Relaxed structures from a DFT study of As on N's site at the threading edge (a-type) dislocation in AlN (P63mc)

They can include metastable forms and reference structures, such as a clean host or a free molecule. Learned potentials proposed many of the starting structures, and made any amorphous part.

The defect in the dipole's cell (Al340AsN339), relaxed in r2SCAN:
680
Lattice="26.4386 0 -0.0002 1.6211 26.9622 -0.0001 0 0 9.9566" pbc="T T T"
Al 20.822 18.816 0.084
N 8.974 9.049 1.823
N 22.192 16.184 1.843
N 20.788 18.808 1.832
N 23.497 19.061 1.842
As 20.631 21.572 1.751
N 18.935 0.191 1.901
N 22.232 0.189 1.9
N 25.532 0.289 1.898
N 15.603 0.354 1.9
N 2.409 0.45 1.897
N 12.29 0.543 1.901
N 5.718 0.608 1.899
N 9.001 0.659 1.901
N 20.584 2.818 1.897
N 23.831 2.848 1.896
N 17.333 2.885 1.899
N 0.668 2.956 1.897
N 3.982 3.122 1.898
N 14.031 3.056 1.9
N 7.337 3.313 1.902
N 10.682 3.278 1.902
N 19.015 5.502 1.894
N 22.198 5.477 1.892
N 25.392 5.532 1.893
N 15.809 5.611 1.899
N 2.182 5.664 1.899
N 12.529 5.824 1.906
N 5.48 5.883 1.908
N 8.99 6.237 1.934
N 20.659 8.171 1.884
N 23.726 8.183 1.884
N 17.611 8.254 1.885
N 26.78 8.287 1.884
N 14.617 8.428 1.882
N 3.334 8.48 1.88
N 11.74 8.71 1.86
N 6.199 8.769 1.856
N 19.2 10.921 1.877
N 22.187 10.869 1.875
N 25.173 10.942 1.875
N 1.677 11.137 1.877
N 16.253 11.09 1.879
N 13.355 11.338 1.875
N 4.579 11.385 1.872
N 7.479 11.617 1.859
N 10.469 11.599 1.86
N 20.702 13.573 1.866
N 23.664 13.584 1.864
N 17.771 13.741 1.875
N 26.577 13.797 1.873
N 3.048 14.036 1.875
N 14.873 13.995 1.88
N 5.978 14.236 1.871
N 11.958 14.217 1.874
N 8.971 14.298 1.87
N 19.252 16.344 1.865
N 25.06 16.438 1.864
N 1.521 16.697 1.874
N 16.381 16.651 1.883
N 4.466 16.882 1.876
N 13.456 16.867 1.881
N 7.461 16.976 1.877
N 10.472 16.972 1.878
N 17.966 19.273 1.886
N 26.352 19.347 1.868
N 2.881 19.521 1.877
N 15.034 19.512 1.885
N 5.912 19.632 1.881
N 12.022 19.633 1.884
N 8.97 19.671 1.883
N 24.268 21.882 1.894
N 16.923 22.07 1.911
N 27.484 22.087 1.889
N 4.229 22.23 1.888
N 13.723 22.247 1.894
N 7.4 22.315 1.889
N 10.56 22.323 1.891
N 22.24 24.5 1.919
N 18.809 24.619 1.915
N 25.594 24.582 1.899
N 2.472 24.754 1.894
N 15.487 24.794 1.899
N 5.745 24.899 1.894
N 12.22 24.937 1.897
N 8.987 24.971 1.895
Al 18.949 2.002 2.476
Al 22.216 1.988 2.477
Al 25.491 2.082 2.477
Al 2.357 2.239 2.478
Al 15.648 2.155 2.476
Al 5.686 2.41 2.477
Al 12.324 2.351 2.477
Al 9.003 2.473 2.477
Al 20.601 4.617 2.478
Al 23.807 4.642 2.479
Al 0.596 4.746 2.48
Al 17.39 4.686 2.479
Al 14.131 4.848 2.482
Al 3.87 4.907 2.482
Al 7.239 5.108 2.498
Al 10.792 5.066 2.504
Al 19.108 7.298 2.482
Al 22.195 7.272 2.481
Al 25.287 7.326 2.482
Al 16.048 7.404 2.485
Al 1.912 7.452 2.484
Al 4.9 7.642 2.486
Al 13.051 7.592 2.487
Al 7.704 7.944 2.498
Al 10.214 7.898 2.49
Al 17.677 10.047 2.482
Al 20.68 9.961 2.48
Al 23.7 9.972 2.479
Al 26.702 10.079 2.48
Al 14.723 10.225 2.481
Al 3.211 10.276 2.479
Al 6.106 10.538 2.477
Al 11.825 10.489 2.476
Al 8.969 10.747 2.475
Al 22.186 12.647 2.475
Al 19.196 12.701 2.478
Al 25.173 12.723 2.476
Al 1.662 12.932 2.476
Al 16.254 12.88 2.48
Al 13.35 13.127 2.479
Al 4.571 13.169 2.477
Al 10.445 13.35 2.48
Al 7.487 13.366 2.48
Al 20.689 15.338 2.466
Al 23.681 15.346 2.472
Al 17.748 15.519 2.481
Al 26.581 15.588 2.472
Al 3.046 15.828 2.476
Al 14.858 15.786 2.481
Al 5.986 16.008 2.479
Al 11.937 15.99 2.482
Al 8.965 16.066 2.48
Al 22.176 17.926 2.456
Al 19.308 18.117 2.473
Al 25.005 18.224 2.458
Al 16.434 18.439 2.482
Al 1.449 18.491 2.473
Al 4.424 18.666 2.476
Al 13.493 18.651 2.482
Al 7.449 18.756 2.478
Al 10.485 18.752 2.479
Al 22.878 20.717 2.506
Al 18.379 20.987 2.515
Al 25.962 21.108 2.46
Al 2.682 21.298 2.469
Al 15.253 21.289 2.469
Al 5.836 21.414 2.473
Al 12.115 21.416 2.476
Al 8.979 21.455 2.475
Al 23.973 23.666 2.465
Al 20.5 23.804 2.499
Al 17.092 23.873 2.468
Al 27.305 23.863 2.469
Al 4.143 24.013 2.472
Al 13.814 24.037 2.474
Al 7.379 24.103 2.474
Al 10.592 24.113 2.475
Al 22.22 26.309 2.473
Al 18.85 26.432 2.466
Al 25.528 26.376 2.474
Al 2.408 26.539 2.475
Al 15.53 26.598 2.473
Al 5.714 26.69 2.474
Al 12.242 26.738 2.475
Al 8.987 26.769 2.475
N 7.676 7.843 4.346
N 10.248 7.815 4.346
N 8.967 10.716 4.332
N 20.678 15.32 4.349
N 23.69 15.327 4.35
N 22.194 17.885 4.315
N 25.024 18.186 4.333
N 18.946 2.017 4.389
N 22.209 1.997 4.388
N 25.489 2.105 4.385
N 15.646 2.181 4.387
N 2.357 2.267 4.386
N 5.689 2.436 4.392
N 12.319 2.377 4.392
N 9.002 2.495 4.392
N 20.602 4.628 4.382
N 17.394 4.699 4.384
N 23.804 4.653 4.382
N 0.59 4.762 4.383
N 3.864 4.928 4.388
N 14.135 4.867 4.388
N 7.249 5.134 4.396
N 10.771 5.102 4.394
N 19.113 7.296 4.374
N 22.195 7.272 4.373
N 25.281 7.324 4.373
N 1.896 7.443 4.37
N 16.062 7.396 4.372
N 4.867 7.615 4.364
N 13.082 7.568 4.366
N 17.672 10.034 4.369
N 20.677 9.952 4.368
N 23.702 9.963 4.367
N 26.707 10.065 4.367
N 14.719 10.207 4.369
N 3.217 10.254 4.366
N 6.11 10.507 4.355
N 11.82 10.462 4.358
N 22.185 12.634 4.36
N 19.185 12.687 4.364
N 25.184 12.706 4.361
N 1.679 12.908 4.364
N 16.243 12.868 4.369
N 4.586 13.146 4.363
N 13.337 13.106 4.367
N 7.495 13.345 4.354
N 10.436 13.329 4.355
N 17.748 15.522 4.369
N 26.599 15.561 4.358
N 3.061 15.807 4.365
N 14.853 15.773 4.371
N 5.995 15.993 4.363
N 11.93 15.975 4.366
N 8.966 16.054 4.363
N 19.315 18.147 4.352
N 16.456 18.445 4.373
N 1.455 18.473 4.365
N 13.499 18.641 4.375
N 4.428 18.657 4.369
N 10.487 18.746 4.372
N 7.452 18.751 4.37
N 22.85 20.689 4.388
N 25.946 21.108 4.38
N 2.676 21.304 4.379
N 15.264 21.295 4.379
N 5.835 21.421 4.378
N 12.12 21.42 4.381
N 8.981 21.461 4.379
N 23.949 23.68 4.393
N 17.076 23.901 4.385
N 27.297 23.885 4.386
N 4.142 24.034 4.384
N 7.381 24.12 4.383
N 10.593 24.128 4.384
N 13.813 24.053 4.387
N 22.19 26.288 4.397
N 25.521 26.398 4.389
N 18.848 26.454 4.379
N 2.408 26.568 4.386
N 15.525 26.627 4.388
N 5.716 26.716 4.387
N 8.989 26.791 4.387
N 12.241 26.759 4.388
N 18.45 21.09 4.461
N 20.424 23.687 4.463
Al 12.539 5.834 4.943
Al 5.462 5.891 4.94
Al 8.977 6.295 4.864
Al 8.972 8.99 4.945
Al 23.493 19.02 4.933
Al 24.213 21.855 4.942
Al 18.93 0.213 4.965
Al 22.222 0.193 4.964
Al 25.53 0.313 4.964
Al 15.597 0.389 4.964
Al 2.408 0.478 4.965
Al 5.718 0.631 4.963
Al 12.283 0.572 4.963
Al 8.998 0.68 4.963
Al 20.585 2.837 4.964
Al 17.333 2.91 4.963
Al 23.829 2.864 4.964
Al 0.666 2.98 4.963
Al 3.978 3.148 4.962
Al 14.029 3.084 4.962
Al 7.335 3.337 4.956
Al 10.679 3.308 4.955
Al 19.021 5.513 4.963
Al 22.199 5.488 4.964
Al 25.387 5.544 4.962
Al 15.819 5.623 4.959
Al 2.17 5.676 4.958
Al 17.615 8.25 4.968
Al 20.661 8.172 4.967
Al 23.725 8.183 4.966
Al 26.775 8.282 4.966
Al 14.624 8.416 4.968
Al 3.326 8.465 4.966
Al 6.203 8.731 4.959
Al 11.737 8.678 4.959
Al 19.195 10.913 4.969
Al 22.187 10.863 4.968
Al 25.179 10.933 4.968
Al 1.686 11.119 4.966
Al 16.246 11.078 4.97
Al 13.343 11.316 4.967
Al 4.59 11.361 4.965
Al 7.487 11.588 4.964
Al 10.456 11.57 4.964
Al 20.697 13.566 4.967
Al 23.669 13.575 4.968
Al 17.766 13.737 4.971
Al 26.592 13.777 4.963
Al 3.062 14.014 4.965
Al 14.86 13.976 4.969
Al 5.989 14.216 4.966
Al 11.943 14.195 4.968
Al 8.969 14.281 4.966
Al 22.185 16.18 4.965
Al 19.278 16.364 4.973
Al 25.07 16.417 4.956
Al 16.382 16.641 4.973
Al 1.529 16.675 4.964
Al 13.45 16.847 4.973
Al 4.474 16.866 4.967
Al 7.463 16.965 4.968
Al 10.469 16.959 4.97
Al 20.857 18.857 5.008
Al 18.012 19.273 4.991
Al 26.333 19.322 4.962
Al 2.873 19.51 4.968
Al 15.048 19.498 4.979
Al 5.909 19.627 4.969
Al 12.026 19.625 4.973
Al 8.97 19.668 4.97
Al 16.872 22.112 4.975
Al 27.466 22.09 4.96
Al 4.223 22.24 4.966
Al 7.398 22.324 4.967
Al 10.559 22.33 4.968
Al 13.719 22.254 4.969
Al 22.23 24.455 4.969
Al 25.585 24.595 4.965
Al 18.752 24.673 4.963
Al 2.467 24.777 4.965
Al 15.468 24.829 4.968
Al 5.744 24.918 4.966
Al 8.986 24.987 4.966
Al 12.215 24.955 4.966
Al 19.975 22.002 5.197
N 11.741 8.712 6.838
N 6.199 8.769 6.835
N 8.975 9.049 6.801
N 7.479 11.617 6.837
N 10.47 11.6 6.838
N 20.703 13.59 6.845
N 23.659 13.597 6.844
N 5.978 14.236 6.85
N 8.972 14.298 6.849
N 22.177 16.226 6.824
N 19.288 16.419 6.848
N 25.069 16.424 6.838
N 23.548 18.995 6.793
N 20.835 19.069 6.789
N 24.268 21.876 6.85
N 18.927 0.18 6.883
N 22.217 0.165 6.879
N 25.528 0.284 6.876
N 2.408 0.45 6.875
N 15.594 0.367 6.877
N 5.718 0.609 6.877
N 12.285 0.55 6.878
N 8.999 0.661 6.879
N 20.583 2.815 6.875
N 23.826 2.841 6.875
N 17.333 2.885 6.877
N 0.666 2.954 6.875
N 3.981 3.122 6.877
N 14.028 3.061 6.877
N 7.336 3.314 6.88
N 10.681 3.28 6.88
N 19.016 5.502 6.872
N 22.197 5.476 6.871
N 25.39 5.531 6.872
N 15.81 5.612 6.877
N 2.181 5.663 6.877
N 12.529 5.827 6.884
N 5.48 5.883 6.886
N 8.99 6.237 6.912
N 20.66 8.174 6.863
N 23.725 8.184 6.862
N 17.612 8.257 6.864
N 26.778 8.287 6.862
N 14.619 8.431 6.861
N 3.334 8.479 6.858
N 19.202 10.928 6.856
N 22.186 10.874 6.854
N 25.171 10.946 6.854
N 1.678 11.135 6.855
N 16.258 11.099 6.858
N 13.357 11.34 6.853
N 4.579 11.384 6.85
N 17.783 13.767 6.856
N 26.579 13.792 6.85
N 3.048 14.035 6.854
N 14.878 14.001 6.858
N 11.96 14.217 6.852
N 1.522 16.694 6.853
N 16.391 16.668 6.86
N 4.467 16.882 6.854
N 13.461 16.867 6.859
N 7.462 16.976 6.855
N 10.474 16.972 6.857
N 17.974 19.314 6.85
N 26.359 19.341 6.851
N 2.885 19.522 6.855
N 15.038 19.518 6.866
N 5.913 19.632 6.859
N 12.023 19.633 6.863
N 8.971 19.671 6.861
N 16.844 22.113 6.86
N 27.487 22.087 6.862
N 4.231 22.231 6.866
N 7.399 22.315 6.867
N 10.556 22.324 6.869
N 13.708 22.251 6.87
N 22.205 24.428 6.878
N 25.585 24.571 6.88
N 18.743 24.664 6.858
N 2.471 24.753 6.872
N 15.467 24.811 6.878
N 5.745 24.899 6.872
N 12.215 24.94 6.875
N 8.986 24.972 6.874
N 19.988 21.986 7.068
Al 23.67 15.365 7.448
Al 22.153 17.98 7.415
Al 19.359 18.223 7.427
Al 18.32 21.071 7.407
Al 25.986 21.104 7.444
Al 2.687 21.298 7.447
Al 20.405 23.803 7.391
Al 27.305 23.862 7.449
Al 18.949 1.998 7.455
Al 22.209 1.976 7.454
Al 25.489 2.078 7.455
Al 2.356 2.238 7.456
Al 15.645 2.162 7.456
Al 5.686 2.41 7.456
Al 12.322 2.355 7.456
Al 9.002 2.474 7.456
Al 20.601 4.615 7.457
Al 23.804 4.638 7.457
Al 0.594 4.744 7.458
Al 17.391 4.686 7.457
Al 3.87 4.907 7.461
Al 14.13 4.851 7.46
Al 7.239 5.108 7.476
Al 10.79 5.068 7.483
Al 19.109 7.299 7.46
Al 22.195 7.272 7.459
Al 25.285 7.325 7.46
Al 16.049 7.406 7.463
Al 1.911 7.452 7.463
Al 4.9 7.642 7.465
Al 13.052 7.594 7.465
Al 7.704 7.944 7.476
Al 10.215 7.9 7.468
Al 20.68 9.964 7.458
Al 23.699 9.974 7.458
Al 17.68 10.051 7.46
Al 26.7 10.081 7.458
Al 14.727 10.23 7.459
Al 3.212 10.275 7.458
Al 6.106 10.538 7.455
Al 11.826 10.491 7.455
Al 8.969 10.747 7.453
Al 19.2 12.711 7.457
Al 22.184 12.653 7.454
Al 25.169 12.729 7.454
Al 1.663 12.929 7.455
Al 16.264 12.895 7.457
Al 13.355 13.13 7.457
Al 4.572 13.169 7.455
Al 7.488 13.366 7.458
Al 10.447 13.35 7.459
Al 20.69 15.357 7.451
Al 17.774 15.558 7.455
Al 26.586 15.577 7.451
Al 3.048 15.826 7.454
Al 14.869 15.793 7.459
Al 5.987 16.008 7.457
Al 11.941 15.991 7.46
Al 8.966 16.066 7.459
Al 25.035 18.19 7.453
Al 1.459 18.488 7.452
Al 16.451 18.456 7.466
Al 4.427 18.665 7.455
Al 13.497 18.652 7.46
Al 7.45 18.756 7.456
Al 10.486 18.751 7.458
Al 23.044 20.613 7.463
Al 15.231 21.299 7.459
Al 5.836 21.414 7.451
Al 12.108 21.417 7.455
Al 8.977 21.455 7.454
Al 23.963 23.652 7.453
Al 17.063 23.894 7.452
Al 4.143 24.013 7.45
Al 13.805 24.041 7.454
Al 7.379 24.103 7.452
Al 10.589 24.114 7.454
Al 22.201 26.272 7.452
Al 18.833 26.442 7.457
Al 25.524 26.368 7.452
Al 2.407 26.538 7.453
Al 15.522 26.609 7.454
Al 5.713 26.69 7.453
Al 12.24 26.741 7.453
Al 8.987 26.77 7.453
N 1.896 7.443 9.349
N 4.867 7.615 9.343
N 13.082 7.568 9.344
N 7.676 7.843 9.325
N 10.248 7.815 9.323
N 17.673 10.035 9.347
N 20.677 9.953 9.346
N 23.701 9.964 9.345
N 26.706 10.066 9.345
N 14.719 10.208 9.347
N 3.216 10.254 9.345
N 6.11 10.507 9.333
N 11.821 10.462 9.336
N 8.967 10.716 9.31
N 22.184 12.637 9.338
N 19.185 12.69 9.341
N 25.182 12.709 9.338
N 1.678 12.909 9.343
N 16.243 12.869 9.345
N 4.586 13.146 9.341
N 13.337 13.106 9.345
N 7.495 13.345 9.332
N 10.436 13.329 9.333
N 20.676 15.327 9.329
N 23.684 15.336 9.324
N 17.747 15.525 9.338
N 26.595 15.562 9.338
N 3.06 15.807 9.343
N 14.853 15.773 9.349
N 5.995 15.993 9.342
N 11.93 15.975 9.344
N 8.965 16.054 9.341
N 22.174 17.911 9.273
N 19.305 18.16 9.301
N 25.011 18.189 9.33
N 1.452 18.473 9.343
N 4.427 18.657 9.348
N 7.451 18.751 9.349
N 22.916 20.696 9.27
N 18.364 21.074 9.295
Al 20.073 21.943 9.334
N 20.428 23.797 9.286
N 18.946 2.018 9.366
N 22.21 1.999 9.364
N 25.49 2.105 9.363
N 15.646 2.18 9.367
N 2.357 2.267 9.365
N 5.689 2.436 9.37
N 12.319 2.377 9.371
N 9.002 2.496 9.371
N 20.602 4.628 9.36
N 17.394 4.699 9.362
N 23.804 4.654 9.359
N 0.59 4.763 9.361
N 3.864 4.928 9.366
N 14.135 4.867 9.367
N 7.248 5.134 9.374
N 10.771 5.102 9.373
N 19.113 7.296 9.352
N 22.195 7.272 9.351
N 25.281 7.325 9.35
N 16.062 7.396 9.351
N 16.454 18.445 9.355
N 13.498 18.642 9.352
N 10.487 18.746 9.35
N 25.957 21.115 9.358
N 2.678 21.305 9.357
N 15.26 21.302 9.373
N 5.835 21.421 9.357
N 12.119 21.421 9.361
N 8.98 21.461 9.358
N 23.942 23.684 9.374
N 17.088 23.899 9.377
N 27.298 23.886 9.364
N 4.142 24.034 9.362
N 7.381 24.12 9.362
N 10.594 24.128 9.363
N 13.814 24.054 9.366
N 22.197 26.296 9.37
N 25.522 26.4 9.366
N 18.843 26.451 9.375
N 2.408 26.569 9.364
N 15.525 26.626 9.369
N 5.716 26.717 9.365
N 8.989 26.791 9.366
N 12.241 26.76 9.367
Al 8.977 6.295 9.842
Al 18.932 0.213 9.938
Al 22.223 0.196 9.94
Al 25.531 0.314 9.942
Al 15.598 0.385 9.944
Al 2.408 0.478 9.943
Al 5.718 0.631 9.942
Al 12.284 0.57 9.942
Al 8.998 0.68 9.941
Al 20.586 2.837 9.942
Al 17.333 2.909 9.941
Al 23.83 2.865 9.941
Al 0.666 2.981 9.941
Al 3.979 3.148 9.94
Al 14.029 3.083 9.94
Al 7.335 3.337 9.934
Al 10.679 3.307 9.934
Al 19.021 5.513 9.941
Al 22.199 5.489 9.942
Al 25.387 5.545 9.94
Al 15.819 5.623 9.937
Al 2.17 5.676 9.936
Al 12.539 5.834 9.921
Al 5.462 5.891 9.919
Al 20.661 8.172 9.945
Al 23.725 8.184 9.944
Al 17.615 8.25 9.946
Al 26.775 8.283 9.944
Al 14.624 8.416 9.946
Al 3.326 8.466 9.945
Al 6.203 8.731 9.937
Al 11.737 8.678 9.937
Al 8.972 8.99 9.923
Al 19.196 10.914 9.947
Al 22.187 10.865 9.946
Al 25.178 10.935 9.945
Al 1.686 11.12 9.944
Al 16.246 11.078 9.946
Al 13.343 11.316 9.945
Al 4.59 11.362 9.943
Al 7.487 11.588 9.942
Al 10.456 11.57 9.942
Al 20.697 13.569 9.947
Al 23.667 13.581 9.944
Al 17.766 13.739 9.946
Al 26.59 13.778 9.943
Al 3.062 14.014 9.943
Al 14.86 13.976 9.947
Al 5.989 14.216 9.945
Al 11.943 14.195 9.946
Al 8.969 14.281 9.944
Al 22.182 16.196 9.941
Al 19.27 16.37 9.946
Al 25.065 16.418 9.941
Al 1.527 16.676 9.942
Al 13.45 16.848 9.95
Al 4.473 16.866 9.946
Al 7.463 16.965 9.947
Al 10.469 16.959 9.948
Al 23.473 19.04 9.925
Al 26.33 19.326 9.941
Al 2.871 19.51 9.947
Al 5.909 19.627 9.948
Al 8.97 19.668 9.948
Al 24.218 21.862 9.935
Al 27.471 22.093 9.945
Al 4.224 22.24 9.945
Al 7.398 22.324 9.946
Al 10.559 22.331 9.947
Al 22.2 24.462 9.941
Al 18.798 24.646 9.949
Al 25.583 24.599 9.943
Al 2.468 24.778 9.944
Al 15.477 24.823 9.946
Al 5.744 24.919 9.944
Al 8.986 24.988 9.944
Al 12.216 24.955 9.945
Al 16.382 16.642 9.95
Al 18.01 19.3 9.953
Al 15.047 19.499 9.954
Al 12.025 19.625 9.951
Al 16.905 22.096 9.953
Al 13.72 22.256 9.95
